Calculated properties

At the RPA@PBEsol level, C15 TiCo2 (Fd-3m) (remark: doubtful: it includes the strain energy of another functional's geometry) shows a formation energy of -0.22 eV per atom. At the DFT-PBEsol level, Ti2Pt2In (P4/mbm) shows a formation energy of -0.78 eV per atom. According to WC, H6 I1 Tl1 (R-3m) has a formation energy of 0.49 eV per atom. At the DFT-PBEsol level, CaLaBiZrO6 (R3) shows a formation energy of -2.90 eV per atom.